| compound | space group | system | theory | result | expt. |
|---|---|---|---|---|---|
| Ag3GaSiO5 | P-3m1 | - | r²SCAN | mass per unit volume 4.68 g/cc; decomposition energy (negative if stable) 282 meV/atom; cohesion energy 4.27 eV per atom | - |
| LaHfSbO5 | P4/mmm | - | r²SCAN+rVV10 | mass per unit volume 6.28 g/cc; decomposition energy (negative if stable) 109 meV/atom; cohesion energy 6.53 eV per atom | - |
| AgGa4P3Se2 | I-4m2 | - | r²SCAN+rVV10 | mass per unit volume 4.86 g/cc; decomposition energy (negative if stable) 15 meV/atom; cohesion energy 3.63 eV per atom | - |
| intermetallic Mn2Sn | P6_3/mmc | - | r²SCAN | mass per unit volume 7.13 g/cc; decomposition energy (negative if stable) 45 meV/atom; cohesion energy 3.25 eV per atom; D(EF) 0.51 per eV per atom | - |
| FeNb5O14 (iron niobium oxide) | C2/m | - | r²SCAN | mass per unit volume 4.54 g/cc; decomposition energy (negative if stable) 10 meV/atom; cohesion energy 6.56 eV per atom | - |
| Cu2VO3 (copper vanadium oxide) | P-3 | - | r²SCAN+U | mass per unit volume 6.13 g/cc; decomposition energy (negative if stable) 46 meV/atom; D(EF) 0.08 per eV per atom | - |
| Sr2ZnGeS5 | Pbca | - | r²SCAN | mass per unit volume 3.71 g/cc; decomposition energy (negative if stable) 22 meV/atom; cohesion energy 4.10 eV per atom | - |
| BPF6 | P3 | - | r²SCAN+rVV10 | mass per unit volume 2.31 g/cc; decomposition energy (negative if stable) 25 meV/atom; cohesion energy 4.65 eV per atom | - |
| W17Sb8 (tungsten antimonide) | P-3m1 | non-spin-polarized | r²SCAN+rVV10 | mass per unit volume 13.43 g/cc; cohesion energy 6.37 eV per atom; D(EF) 0.513 per eV per atom | - |
| Ga2SiS5 | P2 | - | r²SCAN+rVV10 | mass per unit volume 3.22 g/cc; decomposition energy (negative if stable) 13 meV/atom; cohesion energy 4.06 eV per atom | - |
| pyroxene-type BiGaO3 | - | - | r²SCAN+rVV10 | mass per unit volume 7.90 g/cc; decomposition energy (negative if stable) 16 meV/atom; cohesion energy 4.53 eV per atom | - |
| LaZr3N5 | P-6m2 | - | r²SCAN | mass per unit volume 5.67 g/cc; decomposition energy (negative if stable) 143 meV/atom; cohesion energy 6.66 eV per atom | - |
| ZrN2O5 | C2/m | - | r²SCAN+rVV10 | mass per unit volume 2.90 g/cc; decomposition energy (negative if stable) 116 meV/atom; cohesion energy 5.18 eV per atom | - |
| GeTe2 | Pa-3 | - | vdW-DF3-opt2 | mass per unit volume 5.90 g/cc; decomposition energy (negative if stable) 77 meV/atom; D(EF) 0.17 per eV per atom | - |
| Ag3RhHfO5 (silver rhodium hafnium oxide) | C2/m | - | r²SCAN | mass per unit volume 7.73 g/cc; decomposition energy (negative if stable) 66 meV/atom; cohesion energy 4.87 eV per atom | - |
| intermetallic TmFePt6 | P4/mmm | - | r²SCAN | mass per unit volume 18.43 g/cc; decomposition energy (negative if stable) 18 meV/atom; D(EF) 0.61 per eV per atom | - |
| BaAg4O3 (barium silver oxide) | Pbcm | - | r²SCAN | mass per unit volume 7.07 g/cc; decomposition energy (negative if stable) 29 meV/atom; cohesion energy 3.60 eV per atom | - |
| intermetallic BaTi5Al3 | P2_1/c | - | r²SCAN | mass per unit volume 3.82 g/cc; decomposition energy (negative if stable) 54 meV/atom; cohesion energy 4.30 eV per atom; D(EF) 0.68 per eV per atom | - |
| PtIn2Se5 (platinum indium selenide) | R-3m | - | r²SCAN+rVV10 | mass per unit volume 7.28 g/cc; decomposition energy (negative if stable) 27 meV/atom; cohesion energy 3.68 eV per atom; D(EF) 0.10 per eV per atom | - |
| RaSnF6 | F-43m | - | r²SCAN | mass per unit volume 5.02 g/cc; decomposition energy (negative if stable) 115 meV/atom; cohesion energy 4.49 eV per atom | - |
| intermetallic Cu3InAlBi3 | P1 | - | r²SCAN+rVV10 | mass per unit volume 9.06 g/cc; decomposition energy (negative if stable) 43 meV/atom; cohesion energy 3.37 eV per atom; D(EF) 0.29 per eV per atom | - |
| As4Te4 | P2_1/c | - | r²SCAN+rVV10 | mass per unit volume 5.55 g/cc; decomposition energy (negative if stable) 57 meV/atom; cohesion energy 2.73 eV per atom | - |
| Hf3AlN (hafnium aluminum nitride) | Cmcm | - | SCAN | mass per unit volume 11.69 g/cc; D(EF) 0.47 per eV per atom | Hf3AlN (phase not stated): density 11.2 g/cm³ (ceramic) |
| YCrNbO6 (yttrium chromium niobium oxide) | Pna2_1 | - | r²SCAN+U | mass per unit volume 5.34 g/cc; decomposition energy (negative if stable) 60 meV/atom | - |